Calculated properties

crystal	space group	system	functional	remark	result
otherwise clean InN(10-10)	-	reaction In(CH3)2* → InCH3* + CH3* (decomposition of an adsorbed fragment; the group's CH3 moves to a surface In atom that is three or more bonds from its site, and its In atom bonds to a surface N atom that is two bonds from its site) at two bonded surface atoms (In-H and N-In(CH3)2), 1.61 nm² cell	transition-state theory on HSE06-D3(BJ)//r²SCAN+rVV10	r2SCAN+rVV10 missed its lab check on barriers; the surface rearranged as it relaxed	lg(k/s⁻¹), path start → TS, at 400 °C 10.6; lg(k/s⁻¹), path start → TS, at 550 °C 10.9; lg(k/s⁻¹), path start → TS, at 700 °C 11.1
(100) face of germanium in the 2×1 reconstruction, with each dimer passivated by one OH and one H and OH confined to one side of the row	-	etch step (*Ge)2(*GeH)Ge(OH) + HBr(g) → (*Ge)2(*GeH)GeBr + H2O(g) (HBr replacing OH), at the Ge that starts bonded to O at 1.80, Ge at 2.44, Ge at 2.45 and Ge at 2.52 Å, whose 1.80 Å bond breaks, 1.28 nm² cell	HSE06-D3(BJ)//r²SCAN+rVV10 with a CCSD(T) cluster correction	r2SCAN+rVV10 missed its lab check on barriers; a higher saddle may lie on the way; the saddle covers only a later part of the step	relative TS energy (separated reactants = 0) -0.54 eV; overall energy barrier (largest increase from any state to a subsequent one, including desorption) 0.54 eV
α-gallium nitride	-	Os-for-Ga substitution, charge 0, spin 1/2, about Cs symmetry, nucleus: Ga with 4 N at 1.95 to 1.96 Å, 3.21 Å from the atom with the most spin	DD-PBE0 on HSE06 geometries	the isotropic part lacks core polarization	A_iso(⁶⁹Ga) 77.5 MHz; axial hyperfine coupling constant b of ⁶⁹Ga (with A∥ = a + 2b) 2.74 MHz
amorphous In2O3	-	O atom (bonded to 3 In at 2.06 to 2.17 Å), defect-free, quenched sample 6	HSE06 on r²SCAN geometries	such values missed their lab check; a learned potential made the glass	¹⁷O quadrupolar coupling constant C_Q 5.04 MHz
rutile tin dioxide	-	Hg-for-Sn substitution, charge -1, spin 1/2, about C2h symmetry	PBEsol on HSE06 geometries	-	total spin population on the Hg atoms 0.26 electrons; total spin population on the O atoms 0.72 electrons; total spin population on the Sn atoms 0.02 electrons
CH3CH2CH2CH3* dissociation to CH3CH2CH2CH2* + H* at the (100) surface of iridium	-	-	RPBE//rev-vdW-DF2	-	transition-state energy referenced to the vapour-phase reactant 0.88 eV
gaseous NbOBr3	-	name: tribromooxoniobium	binary-encounter-Bethe (BEB) theory on G0W0 levels//ωB97X-D3(BJ)	not checked against measurements	total electron impact ionisation cross-section at 12 eV 0.349 Å²; total electron impact ionisation cross-section at 15 eV 3.11 Å²; total electron impact ionisation cross-section at 20 eV 7.68 Å²; total electron impact ionisation cross-section at 30 eV 13.2 Å²; total electron impact ionisation cross-section at 50 eV 17.2 Å²; total electron impact ionisation cross-section at 70 eV 17.8 Å²
cubic niobium carbide	Fm-3m, #225	Au-for-Nb substitution, rich limits set by the pure elements or spontaneous vacancies, ignoring other compounds	optB86b-vdW on r²SCAN geometries	not checked against measurements	solution energy of Au under Nb-rich conditions, relative to bulk Au 5.56 eV; solution energy of Au under C-rich conditions, relative to bulk Au 5.43 eV
clean (110) face of GaAs	-	reaction PH3(g) → PH2* + H* (dissociative adsorption; PH2 goes to the Ga atom and H to the P atom) at two bonded surface atoms (bare Ga and bare P), 1.35 nm² cell	RPBE//r²SCAN+rVV10	not checked against measurements	binding energy before reaction (negative if bound) -0.21 eV; reaction energy with the separated reactants as the zero of energy, to the product -0.31 eV
monoclinic hafnium oxide	-	F-for-O substitution paired with a Sc-for-Hf substitution, charge +1, spin 1/2, on the O site with 3 Hf at a mean 2.08 Å, about C1 symmetry, nucleus: Sc with 6 O at 2.09 to 2.21 Å and 1 F at 2.19 Å, part of the defect, 2.16 Å from the atom with the most spin	DD-PBE0 on HSE06 geometries	transition-metal guests' couplings missed their lab check	scandium-45 isotropic hyperfine constant -11.5 MHz; b(⁴⁵Sc) (where A_∥ = a + 2b) 0.30 MHz
4H-silicon carbide	-	F-for-C substitution paired with a C vacancy, on the quasi-cubic site of C and the quasi-cubic site of C, net spin 0 μB at charge +3 and 1 μB at charge +2, in a metastable form at charge +3	HISS + one-dimensional multiphonon theory with HSE06 coupling	from an extrapolated curve; other routes probably dominate; such values missed their lab check badly, and real capture can be far faster	electron capture cross section by direct multiphonon emission at 300 K for the defect in charge state +3 2.7e-23 cm²
gaseous Sb(NCO)3	-	name: tris(isocyanato)antimony	binary-encounter-Bethe (BEB) theory on G0W0 levels//ωB97X-D3(BJ)	not checked against measurements	total electron impact ionisation cross-section at 12 eV 0.194 Å²; total electron impact ionisation cross-section at 15 eV 1.54 Å²; total electron impact ionisation cross-section at 20 eV 4.67 Å²; total electron impact ionisation cross-section at 30 eV 10.1 Å²; total electron impact ionisation cross-section at 50 eV 15.3 Å²; total electron impact ionisation cross-section at 70 eV 16.9 Å²
interstitial O near the interface of Al2SiO5 on GaN(0001)	-	3.1 Å into the amorphous Al2SiO5 from interface 2, the N face, (000-1), of GaN against Al2SiO5, bonded to 1 Al + 1 O at charge +1, bonded to 1 Al + 1 Si at charge -2	HSE06	one site in one model; includes a wider rearrangement of the stack; the defect moves or rebonds away from this site; this method missed its lab check	defect effective U parameter centered on charge state -1 -0.43 eV
low-cristobalite SiO2(101) carrying 4.9 single (Q³) SiOH groups per 100 Å²	-	reaction O-Ge(OEt)3* + H2O → O-Ge(OH)(OEt)2* + EtOH (co-reactant's ligand exchange; following O-H* + Ge(OEt)4 → O-Ge(OEt)3* + EtOH; the grafted Ge is bonded to one O of the surface), 1.63 nm² cell	transition-state theory on HSE06-D3(BJ)//r²SCAN+rVV10 with a CCSD(T) cluster correction	r2SCAN+rVV10 missed its lab check on barriers; a higher saddle may lie on the way	log_10 k(300 °C) for barrier crossing by the adsorbed reactant (k in s⁻¹) 2.3; log_10 k(400 °C) for barrier crossing by the adsorbed reactant (k in s⁻¹) 3.6
missing O atom with N added, near the boundary of amorphous Al2O3 on amorphous InGaZnO4	-	0.2 Å into the amorphous InGaZnO4 from interface 1	HSE06	one site in one model; the defect moves or rebonds away from this site; its depth differs with its charge	atomic charge of N in the intrinsic atomic orbital basis, charge state +4 -0.04 e
trigonal tantalum hemicarbide	P-3m1, #164	O at an interstitial site, under 1 bar each of H2O and H2, if no compound forms	RPBE on rescaled r²SCAN geometries	not checked against measurements	log₁₀ c_eq (dissolved O atoms per host atom, T = 100 °C) -10.4; log₁₀ c_eq (dissolved O atoms per host atom, T = 400 °C) -6.9; log₁₀ c_eq (dissolved O atoms per host atom, T = 800 °C) -5.1
hexagonal rhenium	P6_3/mmc, #194	isolated [10-10] wire in vacuum, 0.77 nm in diameter,, 15 atoms per repeat	PBEsol on rescaled r²SCAN geometries	not checked against measurements	energy per atom relative to the bulk crystal at 0 K 1.802 eV/atom; excess energy per unit nominal surface area at 0 K 3.79 J m-2
NiSi(010) surface step CH2CHNH2(ad) → CHCHNH2(ad) + H(ad) (Ni/Si-terminated, cell edges b < a < c)	-	-	rev-vdW-DF2	this method missed its lab check	forward barrier E_a,fwd, referenced to the adsorbed reactant 1.55 eV; transition-state energy referenced to the vapour-phase reactant -0.85 eV
amorphous InGaZnO4 (cooled at 3 K/ps)	-	Zn atom (bonded to 5 O; 3.71 Å from the defect) at an O vacancy (charge +2; the missing O was bonded to 2 In, 1 Ga and 1 Zn; nearest metals Zn at 2.3 Å, Ga at 2.3 Å, In at 2.4 Å, In at 2.4 Å and Zn at 3.7 Å)	r2SCAN	such values missed their lab check; a learned potential made the glass	QCC C_Q for Zn-67 -14.6 MHz; quadrupole asymmetry parameter η 0.54
hydroxyl-covered α-Al2O3(1-102) bearing 4.1 bridging and 4.1 terminal OH per nm²	-	O atom (bonded to H and C, and to Al of the surface; accepting an H bond from O, donating an H bond to O) of intact adsorbed EtOH, coverage 0.82 per nm²	HSE06 ΔSCF on r²SCAN+rVV10 geometries	-	binding energy E_b of the oxygen 1s level with respect to the vacuum level of the surface without adsorbates (calibrated to one measured line) 538.27 eV; O 1s core-level shift with respect to the substrate line 2.51 eV
Ag	Fm-3m	Sb on Ag's site	PBEsol on r²SCAN geometries	not checked against measurements	E_sol(Sb) vs. bulk Sb -0.29 eV
substitutional nitrogen (N_O) near the interface in an amorphous HfO2-on-InGa3Zn2O8 stack, both layers amorphous	-	0.6 Å into the amorphous InGa3Zn2O8 from interface 1, at a site bonded to 1 Ga + 1 Hf + 1 Zn	HISS	one site in one model; a metastable level in HSE06; includes a wider rearrangement of the stack; not converged with the cell's size; the same calculation in HSE06 missed its lab check	Fermi level above the amorphous InGa3Zn2O8 VBM at which charge states +4 and +3 have equal formation energy 2.59 eV
the reaction Ru(CH2CHCHCH2)(PhEt)* → Ru(cyclo[C(CHCH3)CHCHCHCHCH])(CH2CHCHCH2)* + H* on Ru(0001) precovered with 5.0 O per nm²	-	1.59 nm² cell, PhEt: ethylbenzene	RPBE//rev-vdW-DF2	a pose with a barely broken bond is lower; an adsorbed state may be short-lived; the reactant is unbound in this method, so this means little	forward barrier E_a,fwd, referenced to the adsorbed reactant 0.37 eV
MgSiO3 glass	-	reaction Mg-O + NH3 → Mg-NH2 + H-O of one molecule with one Mg-O bond, at one 1.97 Å bond picked for a low transition state, with the attacked Mg bonded to 4 O, and the leaving O to 1 Si and 2 Mg at angles of 91° and 141° to the bond	r²SCAN+rVV10	not checked against measurements; a learned potential made the glass; other bonds change too; the search is unsure in glasses with a metal	energy of the pre-reaction complex relative to the gas-phase molecule and the bare glass -0.98 eV
the gas-phase protolysis Rh(EtCp)(cod) + HI → Rh(cod)I + EtCpH	-	EtCpH: 1-ethylcyclopentadiene, cod: 1,5-cyclooctadiene	transition-state theory with Eckart tunneling on PBE0-D3(BJ)//ωB97X-D3(BJ)	the same calculation in ωB97M-V missed its lab check on rates	log10(k_∞/cm³ molecule⁻¹ s⁻¹) at 100 °C -17.3; log10(k_∞/cm³ molecule⁻¹ s⁻¹) at 200 °C -16.5; log10(k_∞/cm³ molecule⁻¹ s⁻¹) at 300 °C -16.0; log10(k_∞/cm³ molecule⁻¹ s⁻¹) at 400 °C -15.6
surface step AlH(CH3)2(ads) → AlH(CH3)(ads) + CH3(ads) on Al/Ir-terminated IrAl(110) with a preadsorbed PF3 coverage of 2.9 nm⁻²	-	1.02 nm² cell	harmonic transition-state theory on r²SCAN+rVV10//rev-vdW-DF2	the same calculation in rev-vdW-DF2 missed its lab check on clean surfaces' barriers; the layer rearranges into a higher form than its reference, and a lower one may exist	base-10 logarithm of the reaction probability per incident gas molecule at 300 °C, if not blocked by the layer 0.0
H2* → 2 H* on acac-precovered Mo(321) (2.4 acac/nm²)	-	1.67 nm² cell, acac: acetylacetonate	harmonic transition-state theory on rev-vdW-DF2	this method missed its lab check on clean surfaces' barriers; it may split as it lands	base-10 logarithm of the forward reaction rate constant in s⁻¹ at 200 °C 13.0; base-10 logarithm of the forward reaction rate constant in s⁻¹ at 300 °C 13.1; base-10 logarithm of the forward reaction rate constant in s⁻¹ at 400 °C 13.1
amorphous oxide of Ga and Zn in the atomic ratio 1:1	-	Ga atom (bonded to 4 O; 3.74 Å from the defect) at an O vacancy holding two H (charge 0; as two H on metals; the missing O was bonded to 1 Ga and 2 Zn; nearest metals Ga at 1.8 Å, Zn at 2.0 Å, Zn at 2.1 Å, Zn at 2.8 Å and Zn at 3.7 Å)	HSE06 on r²SCAN geometries	such values missed their lab check; a learned potential made the glass	⁷¹Ga quadrupole coupling C_Q (eQV_zz/h) 14.5 MHz
In-Ga-Zn oxide (amorphous, 10:1:1 metal atomic ratio)	-	Zn atom (bonded to 4 O at 1.92 to 2.03 Å), defect-free, quenched sample 5	HSE06 on r²SCAN geometries	such values missed their lab check; a learned potential made the glass	QCC C_Q for Zn-67 19.4 MHz
tetragonal zirconium trialuminide	I4/mmm, #139	D023 structure	r2SCAN	not checked against measurements	ballistic conductance per cross-sectional area of the bulk crystal for [110] transport at 300 K 0.430 ×10¹⁵ S/m²
cyclo[CH(SiI)CHCHCHCH]* → cyclo[CH(Si)CHCHCHCH]* + I* on the Si-terminated HfSi(210) surface (b < c < a setting)	-	-	harmonic transition-state theory on rev-vdW-DF2	this method missed its lab check on barriers	base-10 logarithm of the forward reaction rate constant in s⁻¹ at 200 °C 9.9; base-10 logarithm of the forward reaction rate constant in s⁻¹ at 300 °C 10.4; base-10 logarithm of the forward reaction rate constant in s⁻¹ at 400 °C 10.7; lg(k_rev/s⁻¹) at 300 °C, site-normalised, unit coverages 12.3
baddeleyite (zirconia)	-	Ge-for-Zr substitution paired with a N-for-O substitution, charge 0, spin 1/2, on the O site with 3 Zr at a mean 2.09 Å, about C1 symmetry, nucleus: Zr with 6 O at 2.03 to 2.27 Å and 1 N at 2.28 Å, 2.28 Å from the atom with the most spin	PBEsol on HSE06 geometries	this charge is never the stable one	⁹¹Zr quadrupole coupling constant C_Q 25.7 MHz; net spin within the atom's Voronoi cell -0.002 electrons